transition-state theory on rev-vdW-DF2//r2SCAN+rVV10 (no better than guessing on published processes) run on clean Ru(0001) vs. amorphous SiO₂ with 4.1 OH/nm², initial uptake of TaCl5 after the inhibitor aniline (100 Pa; a full layer wherever it stays), precursor supplied at 10 Pa (remark: this method missed its lab check on sticking probabilities; first steps on ideal surfaces, not a film's selectivity; one patch of a glass that a learned potential made; the slab has a lower form; this approach missed its lab check on selectivity; uptake on Ru(0001) may be too high) finished: decadic logarithm of the uptake rate ratio r(Ru(0001))/r(SiO₂) at 250 °C = 0.4, decadic logarithm of the uptake rate ratio r(Ru(0001))/r(SiO₂) at 400 °C = 0.4